Calculated properties

Bi2PdO4 (I4cm), r2SCAN structure; r2SCAN + Boltzmann transport with a constant relaxation time (remark: this method missed its lab check on Hall coefficients for a constant mean free path; it has a gap, or nearly one, in some functional, so may be no metal); ordinary weak-field Hall coefficient at 295 K (negative if electron-like) (field along a): 14.2 ×10⁻¹⁰ m³/C; ordinary weak-field Hall coefficient at 295 K (negative if electron-like) (field along c): -55.7 ×10⁻¹⁰ m³/C; ordinary weak-field Hall coefficient at 295 K (negative if electron-like) (averaged over directions): -9.14 ×10⁻¹⁰ m³/C